- an isolated pair of neutral Kr and Te atoms, lowest electronic state found: scalar-relativistic r2SCAN highest occupied orbital energy (1.3 Å apart) -4.28 eV, highest occupied orbital energy (1.4 Å apart) -4.35 eV, highest occupied orbital energy (1.5 Å apart) -4.43 eV, highest occupied orbital energy (1.6 Å apart) -4.52 eV, highest occupied orbital energy (1.8 Å apart) -4.71 eV, highest occupied orbital energy (2 Å apart) -4.88 eV
- the reaction MoF5* + H* → MoF4* + HF* on Si-terminated tetragonal MoSi2(112): harmonic transition-state theory on optB88-vdW//rev-vdW-DF2 (remark: the same calculation in rev-vdW-DF2 missed its lab check on barriers; only an estimate, as no saddle converged; further bonds break past the saddle) log10 of the forward rate constant in s⁻¹ (200 °C, per site at unit coverages) -3.5, log10 of the forward rate constant in s⁻¹ (300 °C, per site at unit coverages) -0.4, log10 of the forward rate constant in s⁻¹ (400 °C, per site at unit coverages) 1.7, log10 of the backward rate constant in s⁻¹ (300 °C, per site at unit coverages) 7.7
- the reaction SiH4* → SiH3* + H* on Mo(110) precovered with 7.1 F per nm², 1.12 nm² cell: rev-vdW-DF2 (remark: this method missed its lab check on clean surfaces' barriers; the layer rearranges into a higher form than its reference, and a lower one may exist; an adsorbed state may be short-lived; it may split as it lands) activation barrier from the adsorbed reactant 0.02 eV
- gas-phase reaction Hf(nBu)(NMe2)3 → HfH(NMe2)3 + C4H8, C4H8: 1-butene: PBE0-D3(BJ) (remark: not checked against measurements) activation enthalpy at 298 K (one step) 133.4 kJ/mol, activation entropy at 298 K and 1 bar (one step) -14 J/(mol K)